Calculated properties

With harmonic transition-state theory on RPBE//rev-vdW-DF2, we obtain for the reaction Ru(acac)2(CO)* → Ru(acac)2* + CO* on Ru(0001) (acac: acetylacetonate) a decadic logarithm of the forward rate coefficient in s⁻¹ at 200 °C of 11.3, a decadic logarithm of the forward rate coefficient in s⁻¹ at 300 °C of 11.7, a decadic logarithm of the forward rate coefficient in s⁻¹ at 400 °C of 11.9 and a lg(k_rev/s⁻¹) at 300 °C, site-normalised, unit coverages of 12.8. Calculations on the reaction Mo(N(CH3)2)4* → Mo(N(CH3)2)3* + N(CH3)2* on Mo(110) precovered with 4.6 O per nm² (surface cell area 1.75 nm²) with harmonic transition-state theory on optB88-vdW//rev-vdW-DF2 (remark: the same calculation in rev-vdW-DF2 missed its lab check on clean surfaces' barriers; the barrier may be too high, as the path starts above the reactants' lowest state; the saddle has no imaginary mode on a rigid slab; may be too fast, as any rise to the separated fragments isn't counted) yield a decadic logarithm of the forward rate coefficient in s⁻¹ at 200 °C of 8.8, a decadic logarithm of the forward rate coefficient in s⁻¹ at 300 °C of 9.5, a decadic logarithm of the forward rate coefficient in s⁻¹ at 400 °C of 9.9 and a log10 of the reactive sticking coefficient at 300 °C, neglecting site blocking by the layer of 0.0.